Calculated properties

In-adatom-stabilized clean InN(0001̄)-(2×2) surface, reaction GaCl3(g) → GaCl2* + Cl* (dissociative adsorption; GaCl2 goes to the In adatom and Cl to the N rest atom) at an adatom and the nearest rest atom (bare In and bare N), lateral cell area of 1.30 nm² by transition-state theory on HSE06-D3(BJ)//r²SCAN+rVV10 (remark: r2SCAN+rVV10 missed its lab check on barriers; a higher saddle may lie on the way; a spin crossing wasn't calculated) => log10 k (s⁻¹) for barrier crossing from the adsorbed state, 400 °C -17.6, log10 k (s⁻¹) for barrier crossing from the adsorbed state, 550 °C -11.8, log10 k (s⁻¹) for barrier crossing from the adsorbed state, 700 °C -7.8
fluorinated (111) surface of cubic bixbyite In₂O₃, 3.4 F atoms/nm², ligand transfer F* + HI → I* + HF, which hands I to a top In atom (originally bonded to 3 O and 3 F), A = 1.78 nm² per surface cell by transition-state theory on r²SCAN+rVV10 (remark: this method missed its lab check on barriers; the reagent may bind far more strongly at the surface's O) => log10 k (k in s⁻¹) at 150 °C, starting from the adsorbed state 5.8, log10 k (k in s⁻¹) at 250 °C, starting from the adsorbed state 7.0, log10 k (k in s⁻¹) at 350 °C, starting from the adsorbed state 7.8
hydroxylated m-HfO₂(1̄11) surface bearing 2.3 terminal and 2.3 bridging OH plus 2.3 H₂O per nm², reaction O-H* + Sn(NMe2)4 → O-Sn(NMe2)3* + HNMe2 (first ligand exchange), lateral cell area of 1.31 nm² by transition-state theory on ωB97M-V//r²SCAN+rVV10 (remark: r2SCAN+rVV10 missed its lab check on barriers; a barrierless path may exist; the products lie above the transition state) => log10 k (s⁻¹) for barrier crossing from the adsorbed state, 100 °C 11.6, log10 k (s⁻¹) for barrier crossing from the adsorbed state, 200 °C 11.8, log10 k (s⁻¹) for barrier crossing from the adsorbed state, 300 °C 12.0, log10 k (s⁻¹) for barrier crossing from the adsorbed state, 400 °C 12.1
otherwise clean GaN(10-10), with one Sc atom in the nearest like top site that isn't bonded to the site, reaction H* + H* → H2(g) (recombinative desorption) at two bonded surface atoms (Ga-H and N-H), 1.32 nm² cell by transition-state theory on rev-vdW-DF2//r²SCAN+rVV10 (remark: r2SCAN+rVV10 missed its lab check on barriers) => log10 of the rate constant in s⁻¹ at 700 °C 1.9, log10 of the rate constant in s⁻¹ at 900 °C 3.9, log10 of the rate constant in s⁻¹ at 1100 °C 5.3
H-terminated Si(110) (one H per surface Si atom), reaction Si-H* + InMe3 → Si-InMe2* + CH4 (ligand exchange on a hydrogen-ended surface), lateral cell size 1.25 nm² by transition-state theory on rev-vdW-DF2//r²SCAN+rVV10 (remark: not checked against measurements) => log10 k for the surface reaction of the adsorbed reactant (k in s⁻¹, 300 °C) 2.3, log10 k for the surface reaction of the adsorbed reactant (k in s⁻¹, 400 °C) 3.8
ZnF₂(110) with an extra ZnF₂ formula unit, ligand transfer F* + AlCl(CH3)2 → CH3* + AlFCl(CH3), which hands CH3 to the added Zn atom (originally bonded to 5 F), A = 1.65 nm² per surface cell by transition-state theory on RPBE//r²SCAN+rVV10 (remark: r2SCAN+rVV10 missed its lab check on barriers; a higher saddle may lie on the way; a surface atom is also pulled from its site) => log10 k (k in s⁻¹) at 150 °C, starting from the adsorbed state 10.6, log10 k (k in s⁻¹) at 250 °C, starting from the adsorbed state 11.0, log10 k (k in s⁻¹) at 350 °C, starting from the adsorbed state 11.3
otherwise clean (110)-oriented GaSb surface, reaction Cl* + H* → HCl(g) (recombinative desorption) at two top atoms that face each other across a trough (Ga-Cl and Sb-H), lateral cell area of 1.58 nm² by transition-state theory on HSE06-D3(BJ)//r²SCAN+rVV10 (remark: r2SCAN+rVV10 missed its lab check on barriers; the products lie above the transition state) => log10 of the rate constant in s⁻¹ at 400 °C 9.0, log10 of the rate constant in s⁻¹ at 550 °C 9.7, log10 of the rate constant in s⁻¹ at 700 °C 10.1
amorphous SiO₂ surface bearing 4.1 OH per square nanometre, etch step (*O)2SiF2 + HF(g) + NH3(g) → (*O)SiF3 + *OH + NH3(g) (HF breaking the Si-O back bond, with NH3 as the proton's relay; once the site has reacted with 1 HF), bonded neighbors of one Si in the initial state: F (1.57 Å), F (1.57 Å), O (1.61 Å), O (1.61 Å), lateral cell area 1.45 nm² by transition-state theory on rev-vdW-DF2//r²SCAN+rVV10 (remark: r2SCAN+rVV10 missed its lab check on barriers; one patch of a glass that a learned potential made; one site of one small amorphous model; the products lie above the transition state; the surface is metastable, as it has a lower form) => log10 k (k in s⁻¹) at 25 °C, starting from the adsorbed state 0.0, log10 k (k in s⁻¹) at 250 °C, starting from the adsorbed state 5.6, log10 k (k in s⁻¹) at 600 °C, starting from the adsorbed state 8.5